Calculated properties

Formula	Method	Shortest distance across [Å]	Interface dipole [eV]
FeCo (110) on top of lanthanum gallate (001), lattice match 2	r2SCAN+rVV10	2.01	1.28
Ti3AlN (111) on top of hexagonal boron nitride (0001)	r2SCAN+rVV10	2.30	1.39
Fm-3m Au(100) on R-3m ScAlCO(10-11)	r2SCAN+rVV10	2.14	2.16
Fm-3m NdTe(100) on Fm-3m CaO(100)	r2SCAN+rVV10	2.37	1.77
I41/amd Sn(110) on P21/c HfO2(111)	r2SCAN+rVV10	2.16	0.290
Cr3C (010) on top of aluminum nitride (10-10)	r2SCAN+rVV10	1.89	0.720
Fm-3m Pt(100) on P-1 HfZrO4(101) [baddeleyite (-101)]	r2SCAN+rVV10	1.97	0.874
ZrRu (100) on top of aluminum nitride (11-20), lattice match 2	r2SCAN+rVV10	2.08	-0.299